Compound; System; Method; Remark; Intensity-weighted ⟨ν̃_harm⟩ [1/cm]; ν̃_harm with H replaced by ²H [1/cm]
α-quartz SiO2(10-10), vicinal silanol density 7.6 nm⁻²; band of the umbrella of CH3 bonded to Si (3 modes per cell) at the reacting site after the step O-H* + SiMe3(NMe2) → O-SiMe3* + HNMe2, 1.3 nm² supercell; r2SCAN+rVV10; "such values missed their lab check in r2SCAN+rVV10; the product may have lower forms"; 1270; 1013